DFT results

r2SCAN meta-GGA run on NiCu2 [Fm-3m] finished: computed energy band gap = 0.0 eV
DFT (PBE) run on CsRbAu2 [No. 123] finished: computed energy band gap = 0.7 eV
HSE06@PBE run on KLiH2Te2 [No. 6], +0.8% uniaxial strain along [001] finished: computed energy band gap = 3.1 eV
HSEsol run on manganese chloride (MnCl2) [No. 12] finished: computed energy band gap = 4.9 eV
GW (G₀W₀@PBE) run on LaAgO2 [P63/mmc] finished: computed energy band gap = 4.1 eV
HSE06 hybrid DFT run on 3R-MoS2 [R3m], +0.8% uniaxial strain along [11-20] finished: computed energy band gap = 1.3 eV
DFT (PBEsol) run on V3B2 [No. 127] finished: computed energy band gap = 0.0 eV; vs observed: band gap = 0 eV (metallic, no gap)
DFT (PBEsol) run on Mn2PBr [No. 8], -1% uniaxial strain along [100] finished: computed energy band gap = 0.0 eV
DFT (PBE) run on Ca3In2As4 [No. 58], +3% biaxial strain in the (010) plane (remark: doubtful: the gap is so narrow that the bands may be crossed or inverted) finished: computed energy band gap = 0.1 eV
DFT (PBE) run on titanium mononitride (TiN), -1% uniaxial strain along [110] finished: computed energy band gap = 0.0 eV; vs observed: unstrained TiN (rock-salt (B1), Fm-3m): band gap = 0 eV (a metal, no gap)
WC run on Hf5ZrN6 [No. 187], at 16 GPa finished: computed energy band gap = 0.0 eV
DFT (PBE) run on PtPdSi2 [No. 26], +3.6% biaxial strain in the (010) plane, other dimensions held finished: computed energy band gap = 0.0 eV